CeNiGe3 (Cmmm): theory against experiment

Band gap
- calculated, r²SCAN: 0.00 eV
- expt.: 0 eV (a metal, no gap)